Calculated properties

* Fe$_{4}$Mo (No. 87), (101) surface plane, film thickness 7.9 Å: r²SCAN+rVV10 (remark: doubtful) work function 4.32 eV